Simulation summary

We ran DFT (r2SCAN) on rhombohedral Mg4PtSi2 in No. 166 and found that its K0 is 68 GPa.
We ran r²SCAN+rVV10 on triclinic C11H10F2O2 in No. 2 and found that its K0 is 12 GPa.
When tetragonal Mg2HfS4 in No. 91 is calculated with DFT (r2SCAN), the K0 is 72 GPa.
When BaPd2Zn in R-3m is calculated with DFT (r2SCAN), the K0 is 54 GPa.
We ran DFT (r2SCAN) on rhombohedral Sc4CoIr2 in No. 166 and found that its K0 is 117 GPa.
When tetragonal Sc5Ru4Sn in No. 123 is calculated with DFT (r2SCAN), the K0 is 127 GPa.
When ScAm6O12 in R-3 is calculated with DFT (r2SCAN), the K0 is 159 GPa.
We ran DFT (r2SCAN) on tetragonal Ta2NiAl in No. 99 and found that its K0 is 193 GPa.
We ran DFT (r2SCAN) on orthorhombic Sr2MgZrS5 in No. 36 and found that its K0 is 39 GPa.
When cubic RuPdP in No. 216 is calculated with DFT (r2SCAN), the K0 is 226 GPa.
We ran r²SCAN+rVV10 on tetragonal BaSr2CaSb2O in No. 107 and found that its K0 is 39 GPa.
When orthorhombic HfBi2 in No. 58 is calculated with r²SCAN+rVV10, the K0 is 80 GPa.
When SnN2F4 in P-1 is calculated with r²SCAN+rVV10, the K0 is 19 GPa.
We ran DFT (r2SCAN) on Y2MgAg2 in P4/mbm and found that its K0 is 64 GPa.
When orthorhombic Ca2MgO3 in No. 71 is calculated with DFT (r2SCAN), the K0 is 127 GPa.
When cubic Ba3Nb4O12 in No. 229 is calculated with DFT (r2SCAN), the K0 is 192 GPa.
When rhombohedral CrTa3(PO4)6 in No. 146 is calculated with r²SCAN+U, the K0 is 68 GPa.
When monoclinic SrCa3Hf4O12 in No. 6 is calculated with DFT (r2SCAN), the K0 is 169 GPa.
We ran DFT (r2SCAN) on Ti3Rh2Zn3 in P-62m and found that its K0 is 141 GPa.
We ran r²SCAN+rVV10 on hexagonal SrAgBi in No. 194 and found that its K0 is 44 GPa.
We ran DFT (r2SCAN) on monoclinic CoRu3As8 in No. 10 and found that its K0 is 157 GPa.
We ran DFT (r2SCAN) on NbRu3 in P63/mmc and found that its K0 is 287 GPa.
We ran DFT (r2SCAN) on monoclinic Ca8IrIn2 in No. 12 and found that its K0 is 30 GPa.
We ran DFT (r2SCAN) on SrSc4Ag5 in P4/mmm and found that its K0 is 72 GPa.